DFT results

La₅BiTe₅ in C2/m, No. 12 | r2SCAN+rVV10 | nearest neighbours (La–Te): 3.19 Å | nearest neighbours (La–Bi): 3.24 Å
Rh₈Ir in I4/mmm, No. 139 | DFT (r2SCAN) | wavelength (dip in reflectance): 400 nm | reflectance (dip in reflectance): 74 %
ScNiAs in Pnma, No. 62 | DFT (r2SCAN) | shear modulus: 76.0 GPa | Young's modulus: 193 GPa | Poisson ratio: 0.27 | density: 6.52 g/cm³ | hydrostatic bulk modulus: 138 GPa | universal anisotropy index: 0.05
K7O2Br3 in I4/mmm | r2SCAN+rVV10 | mean electron effective mass: 0.42 m_e
Y4NiSeS2 in P2/m | DFT (r2SCAN) | electrons per atom (filled shells, Y 4d): 2.1 | band centre from the Fermi level (filled shells, Y 4d): -2.94 eV | electrons per atom (filled shells, Ni 3d): 8.9 | band centre from the Fermi level (filled shells, Ni 3d): -1.86 eV | electrons per atom (filled shells, Se 4p): 4.6 | band centre from the Fermi level (filled shells, Se 4p): -4.73 eV
Hf2ZrNi3PdAs4 in Pm | DFT (r2SCAN) | volume: 16.6 Å³/atom
Pt₂RhAl in Cmmm, No. 65 | DFT (r2SCAN) | interband ε2 (0.5 eV): 73 | interband ε2 (0.75 eV): 52 | interband ε2 (1 eV): 37 | interband ε2 (1.25 eV): 32 | interband ε2 (1.5 eV): 26 | interband ε2 (2 eV): 21
TlCoS₄ in P1̄, No. 2 | r2SCAN+rVV10 | field gradient Vzz (Tl): 10.5 ×10²¹ V/m² | field gradient's asymmetry (Tl): 0.78 | field gradient Vzz (Co): -2.79 ×10²¹ V/m² | field gradient's asymmetry (Co): 0.88 | quadrupole coupling size (Co): 28.4 MHz | highest NQR line (Co): 5.57 MHz